First-principles data

Q: What does HSE06 give for P_Si–Mg_Si in 4H-silicon carbide (4H polytype, charge 0, spin 1/2, on the quasi-cubic site of Si and the quasi-cubic site of Si, about C1 symmetry, nucleus: Si with 4 C at 1.85 to 1.91 Å, 1.85 Å from the atom with the most spin) (remark: the isotropic part lacks core polarization)?
A: The A_iso(²⁹Si) is 30.6 MHz and the axial spin-dipolar term b of the ²⁹Si A-tensor (A∥ = a_iso + 2b) is 0.67 MHz.